Simulation summary

P–La pair (neutral atoms, isolated), lowest-energy state found, with respect to the isolated atoms | scalar-relativistic PBE0 (remark: not checked against measurements) | pair potential V(r) at r = 2 Å -2.321 eV | pair potential V(r) at r = 2.2 Å -3.819 eV
F adatom on a bare Cu(110) slab, 0.93/nm² coverage | r2SCAN+rVV10 | minimum F-Cu distance between adsorbate F and surface Cu 1.93 Å
CuAu-type InGaAs2, As_In, net spin moment: 0 μB for charge +2, 1 μB for charge +1 | DFT-r2SCAN (remark: such values missed their lab check) | structural relaxation energy of the q = +2 state from the atomic positions of the q = +1 state 0.15 eV | Huang–Rhys factor on the q = +2 potential energy surface, starting from the q = +1 structure 8.8 | effective phonon energy ħΩ in charge state +2, along the +2/+1 configuration coordinate 16 meV | structural relaxation energy of the q = +1 state from the atomic positions of the q = +2 state 0.16 eV | Huang–Rhys factor on the q = +1 potential energy surface, starting from the q = +2 structure 9.2 | effective phonon energy ħΩ in charge state +1, along the +2/+1 configuration coordinate 16 meV
diamond cubic silicon, substitutional vanadium, charge -1, spin 1, about Td symmetry, nucleus: Si with 4 Si at 2.34 to 2.36 Å, 3.88 Å from the atom with the most spin, mean of 12 alike | DFT-HSE06 (remark: the isotropic part lacks core polarization) | ²⁹Si A-tensor principal component of least magnitude -8.52 MHz | median-magnitude eigenvalue of A(²⁹Si) -8.65 MHz | largest-magnitude principal value of the ²⁹Si hyperfine tensor -9.85 MHz
Si substituting for C close to the interface of SiO2 with the polar 4H-SiC surfaces, in 4H-SiC at a depth of 1.1 Å from its Si-face (0001) interface with SiO2 (no. 1), 4 Si in the site's first shell | DFT-HSE06 (remark: one site in one model; this method missed its lab check) | effective correlation energy U for defect charge q = +1 0.31 eV
cubic gallium(III) arsenide, Be_Ga–H_i, charge 0, C3v symmetry, local vibrational mode: the 2nd highest of 4, 2-fold degenerate | DFT-r2SCAN | ω_harm 547 1/cm | harmonic wavenumber for a supercell of 64 lattice sites with single-k-point sampling 559 1/cm | harmonic LVM frequency ω after D-for-H substitution at the defect 544 1/cm
InP(100)-(2×2), ending in P dimers with one H each, band of the P-H stretch of PH bonded to two In and P (4 modes per cell), 1.4 nm² per periodic cell | rev-vdW-DF2 (remark: not checked against measurements) | infrared intensity per cell for polarization perpendicular to the surface 13 km/mol
amorphous Al2O3 on amorphous InGaZn4O7, O atom (bonded to 1 Si at 1.68 Å, 1 Ga at 1.90 Å and 1 Zn at 2.07 Å; bonded to the added Si; 3.7 Å into the amorphous InGaZn4O7 from the interface) at Si on Zn's site with added H (charge +3; 2.3 Å into the amorphous InGaZn4O7 from the interface) in a stack | PBEsol ΔSCF on HSE06 geometries (remark: atoms' shifts narrowly missed their lab check; one small model of the interface; includes a wider rearrangement of the stack) | ΔE_B(O 1s) relative to the same atom in the defect-free system 1.97 eV | initial-state contribution to the O 1s core-level shift relative to the same atom without the defect 1.50 eV | final-state term of ΔE_B(O 1s) relative to the same atom in the defect-free model 0.47 eV
gas-phase dissociation GeMe3(tBu) → GeMe3 + tBu | ωB97M-V//ωB97X-D3(BJ) (remark: not checked against measurements) | ΔE_diss(0 K) 3.08 eV
PtSi in Pnma, free-standing 0.18 nm thick (010) film, 1 atomic layer | RPBE on rescaled r2SCAN geometries (remark: this method missed its lab check on elements' work functions; as cut, the layer is separate chains rather than a bonded sheet; partly reconstructed from the ideal cut; counted from a Fermi level inside its gap) | work function Φ 4.77 eV
low-density amorphous InGaZnO4 (5.53 g/cm³), O atom (bonded to 3 In; 2.01 Å from the defect) at interstitial H (charge -1; as a hydroxyl; nearest metals Zn at 2.4 Å, Zn at 2.6 Å, In at 2.8 Å, Zn at 3.2 Å and In at 3.3 Å) | DFT-r2SCAN (remark: not checked against measurements; a learned potential made the glass; metals trap two of the electrons, and in HSE06 such forms are almost never as stable as charge +1; without the cell's charged background, about 0.2 eV higher per unit of positive charge; with the core hole its sign may differ) | initial-state contribution to the O 1s binding energy shift from the average over O atoms in the defect-free film -0.14 eV | O 1s binding energy shift in the initial-state approximation, relative to the same atom without the defect -0.03 eV
Al(N(CH3)2)Cp adsorbed on Al-terminated θ-CuAl2(001) | r2SCAN+rVV10//rev-vdW-DF2 (remark: the same calculation in rev-vdW-DF2 missed its lab check) | E_f (vs. Al(s), CH4(g), NH3(g), H2(g)) 6.73 eV
electron-impact dissociative attachment of CCl2I gas forming CCl2 and I⁻ | ωB97M-V//ωB97X-D3(BJ) (remark: not checked against measurements) | 0 K thermochemical threshold energy -1.42 eV
amorphous Al2O3 with 7.2 F per nm², ligand transfer F* + SiHCl(CH3)2 → H* + SiFCl(CH3)2, which hands H to a top Al atom (originally bonded to 2 O and 2 F), 1.11 nm² cell | transition-state theory on rev-vdW-DF2//r2SCAN+rVV10 (remark: r2SCAN+rVV10 missed its lab check on barriers; one patch of a glass that a learned potential made; the barrier may be largely the molecule's release from another site; the surface is metastable, as it has a lower form) | base-10 logarithm of the forward rate per unoccupied site in s⁻¹, from the gas at 1 Torr, 150 °C -5.5 | base-10 logarithm of the forward rate per unoccupied site in s⁻¹, from the gas at 1 Torr, 250 °C -4.4 | base-10 logarithm of the forward rate per unoccupied site in s⁻¹, from the gas at 1 Torr, 350 °C -3.7 | log10 of the kinetic constant in s⁻¹ for the adsorbed molecule passing over the barrier at 150 °C -1.4 | log10 of the kinetic constant in s⁻¹ for the adsorbed molecule passing over the barrier at 250 °C 1.2 | log10 of the kinetic constant in s⁻¹ for the adsorbed molecule passing over the barrier at 350 °C 3.0
gas-phase dissociative electron attachment e⁻ + AlH2(NHtBu) → AlH(NHtBu)⁻ + H | PBE0-D3(BJ)//ωB97X-D3(BJ) (remark: not checked against measurements) | 0 K thermochemical threshold energy 2.48 eV
GaCl⁻ + NH2 channel of dissociative attachment to GaCl(NH2) in the gas phase | ωB97M-V//ωB97X-D3(BJ) (remark: not checked against measurements) | 0 K thermochemical threshold energy 1.14 eV
a free-standing (111) film of 5 cation layers cut from polar orthorhombic (Pca21) ZrO2, polar axis c, with 1 H2O taken up on each face and 1 × (H⁺ taken off on the positive face and H⁺ added on the negative face) per 46 Å² cell | r2SCAN on r2SCAN+rVV10 geometries (remark: not checked against measurements; sensitive to the arrangement of H) | vacuum level step across the film (positive-polarization side minus negative-polarization side) 0.01 eV
the gas-phase dissociation SnH2Me⁺ → SnHMe⁺ (rearranged) + H | ωB97M-V//ωB97X-D3(BJ) (remark: not checked against measurements) | D(0 K) 2.07 eV
H-terminated Ge(110), reaction SiH2(g) + H* → SiH3* (insertion in a surface bond) at a surface Ge atom, in-plane supercell area 1.36 nm² | RPBE//r2SCAN+rVV10 (remark: not checked against measurements; a structure isn't fully relaxed) | energy change on going from the separated reactants to the product -2.44 eV
the gas-phase reaction InF3 + NH3 → InF2(NH2) + HF | PBE0-D3(BJ) (remark: not checked against measurements) | molar enthalpy of reaction, Δ_rH_m, at 298 K 21.3 kJ/mol | ΔS(298 K, 1 bar) for the reaction 7 J/(mol K)
bcc Mo(110) / L12 Al3Lu(111) junction, from bottom to top, 18:4 cell coincidence, strain no more than 2.3%, close-packed rows aligned | DFT-r2SCAN (remark: an idealized interface) | interlayer spacing between the lower Mo and the upper Al3Lu 2.32 Å | shortest Mo-Al distance between the lower Mo and the upper Al3Lu 2.67 Å | shortest Mo-Lu distance between the lower Mo and the upper Al3Lu 2.86 Å
an extra N atom in amorphous Ti42Si8N50, mean over cells, without zero-point energy | DFT-r2SCAN (remark: not checked against measurements; the glass itself settled at a site, which makes this unsure; a most stable site has a host atom moved to another place, and a lower one may have been missed; exchange with the host's own atoms wasn't searched, and may be easier; for H in metallic glasses such barriers are mostly above the measured ones; a learned potential made the glass) | activation barrier for diffusion 3.35 eV
CsCl-type RhIn in Pm-3m, cubic, at the r2SCAN equilibrium geometry | HSE06 + Boltzmann transport with a constant relaxation time (remark: the same calculation in r2SCAN missed its lab check on Hall coefficients for a constant mean free path; the lattice has imaginary phonons at 295 K in one or more functionals; the mean Hall coefficient's sign depends on the scattering that is assumed) | ordinary Hall coefficient R_0 in the weak-field limit at 295 K (negative for electron-like carriers) 1.77 ×10⁻¹⁰ m³/C
amorphous Ga-Zn oxide (Ga:Zn = 1:5), Zn atom (bonded to 4 O; 2.69 Å from the defect) at interstitial H (charge -1; as a hydroxyl; nearest metals Zn at 2.5 Å, Zn at 2.6 Å, Zn at 2.7 Å, Zn at 3.0 Å and Zn at 3.0 Å) | LAK on r2SCAN geometries (remark: such values missed their lab check; a learned potential made the glass; it may ionize in a larger cell; metals trap two of the electrons, and in HSE06 such forms are almost never as stable as charge +1) | C_Q (e²qQ/h) of ⁶⁷Zn 13.9 MHz
A-type lanthanum(III) oxide, Mn_La, net spin moment: 4 μB for charge 0, 5 μB for charge -1 | HISS (remark: a lower electronic state was found; the carrier changes its orbital on the way; one vibration describes it poorly; other motions may carry the capture; the host also self-traps holes; such barriers missed their lab check, and real ones can be far lower) | Marcus hole-capture barrier, q = -1 0.00 eV
wurtzite AlN with Mg on 16.7% of the cation sites and Ti on 16.7% of the cation sites, (0001) film at -1% biaxial strain, one quasi-random Al32Mg8Ti8N48 cell, single domain | DFT (LDA) (remark: not checked against measurements) | elastic stiffness C11 336 GPa | elastic stiffness C12 154 GPa | elastic stiffness C13 129 GPa | elastic stiffness C33 274 GPa | elastic stiffness C44 92 GPa
isolated Ir adatom on Mo(110) under 1.5% biaxial compressive strain | r2SCAN+rVV10 | d_TS(ad–Mo), shortest, lowest-barrier hop 2.37 Å | height above the topmost atom of the clean surface at the saddle point of the lowest-barrier hop 1.86 Å | Bader charge at the saddle point for the most favorable hop -0.82 e | abs(m_s) of the adatom from Hirshfeld partitioning, saddle point of the lowest-barrier hop 0.00 μ_B
bare Mo(110) versus methylated amorphous SiO2 (a model of SiOCH), with 2.8 Si-CH3 and 1.4 OH per nm², initial uptake of bis(ethylcyclopentadienyl)ruthenium after the inhibitor ethanol (100 Pa; a layer with a one-molecule gap in each cell wherever it stays), precursor at 10 Pa | transition-state theory on r2SCAN+rVV10 (no better than guessing on published processes) (remark: this method missed its lab check on sticking probabilities; first steps on ideal surfaces, not a film's selectivity; one patch of a glass that a learned potential made; the slab may have a lower form; this approach missed its lab check on selectivity; uptake on Mo(110) is rough; uptake on SiOCH is rough) | log10[uptake rate on Mo(110) / uptake rate on SiOCH] at 250 °C 10.7 | log10[uptake rate on Mo(110) / uptake rate on SiOCH] at 350 °C 8.1
the reaction CNH* → CN* + H* on Ru/Si-terminated CsCl-type RuSi(110) | harmonic transition-state theory on r2SCAN+rVV10//rev-vdW-DF2 (remark: the same calculation in rev-vdW-DF2 missed its lab check on barriers) | log10 of the forward rate coefficient in s⁻¹ at 200 °C -0.4 | log10 of the forward rate coefficient in s⁻¹ at 300 °C 1.8 | log10 of the forward rate coefficient in s⁻¹ at 400 °C 3.4 | log10 of the backward rate constant in site⁻¹ s⁻¹ at 300 °C and unit coverages 5.1
Ga2O3 with an amorphous structure, Ga atom (neighbours O at 1.89, 1.99, 2.01 and 2.02 Å; nearest metal Ga at 3.10 Å; 2.43 Å from the defect) with the most spin in its sphere at an O vacancy holding two H (charge +1; as one H on metal and a hydroxyl; the missing O was bonded to 3 Ga; nearest metals Ga at 1.9 Å, Ga at 1.9 Å, Ga at 2.5 Å, Ga at 3.3 Å and Ga at 3.5 Å) | LAK on r2SCAN geometries (remark: a learned potential made the glass; this form is never the stable one in HSE06) | s-like net spin within the atom's PAW radius 0.192 electrons | p-orbital spin population in the atom's PAW sphere 0.094 electrons | l = 2 spin population in the atom's PAW augmentation sphere 0.006 electrons
amorphous ternary oxide containing gallium and zinc in a mole ratio of 1 to 1, O atom (neighbours Ga at 1.85 Å (which has 4 O), Zn at 1.98 Å (4 O), Zn at 2.05 Å (5 O); H at 2.24 Å; 2.24 Å from the defect) at interstitial H (charge 0; as H on metal; nearest metals Zn at 1.7 Å, Zn at 1.9 Å, Ga at 3.1 Å, Zn at 3.4 Å and Ga at 3.6 Å) | DFT-r2SCAN (remark: a learned potential made the glass; the structure isn't a minimum in HSE06; this form is never the stable one in HSE06) | oxygen-17 isotropic hyperfine coupling (HFC) -57.0 MHz | principal ¹⁷O hyperfine coupling constant of smallest magnitude -23.0 MHz | ¹⁷O hyperfine coupling A_yy (intermediate-magnitude principal value) -24.0 MHz | ¹⁷O hyperfine principal value (largest in magnitude) -125 MHz
In2O3 (Ia-3) doped on In sites at an atomic ratio Nb/(Nb + In) = 6.25% (1.9×10²¹ cm⁻³), periodic neutral impurity centers of point group 2, first coordination shell of 6 O, pristine r2SCAN lattice vectors, non-SOC calculation | HSE06 on r2SCAN geometries (remark: this method missed its lab check; another form is close in energy, and other methods may prefer it) | theoretical Δ(E_C − E_V) of the pristine host with the same density n of jellium-compensated electrons -0.203 eV | shift of the absorption edge to higher energy in the dopant-free host with the same number of extra electrons in jellium 1.597 eV | electron optical effective mass (undoped host, same electron concentration, jellium background) 0.428 m_0 | unscreened plasma energy ħω_p of the undoped host at the same electron density in jellium 2.48 eV